Computed values

Task: estimate the LAK on r2SCAN geometries result for an O atom (bonded to 3 In and 1 Ga at 1.92 to 2.38 Å) in amorphous In-Ga-Zn oxide (In:Ga:Zn = 1:2:1) (defect-free, quenched sample 8) (remark: such values missed their lab check; a learned potential made the glass).
Answer: ¹⁷O quadrupole coupling C_Q (eQV_zz/h) 1.42 MHz

Q: What does HSE06 give for Ge on Al's site in alpha-Al2O3 [R-3c] (net spin 0 μB at charge -1 and 1 μB at charge -2) (remark: one charge is never the lowest (negative U))?
A: The generalised configuration coordinate offset ΔQ between the -1 and -2 charge states is 4.42 amu^½ Å and the maximum atomic displacement between charge states -1 and -2 is 0.48 Å.